First-principles data

compound; case; theory; mean bond length ⟨Ag–Cl⟩ [angstrom]; mean Ag–O(H2O) bond length [angstrom]; no. of H-bonds donated to outer H₂O; number of H-bonds accepted from outer-shell waters
aqueous-phase [AgCl(H2O)3]; tetrahedral, singlet; B3LYP-D4/C-PCM with 12 explicit outer waters; 2.482; 2.486; 5; 5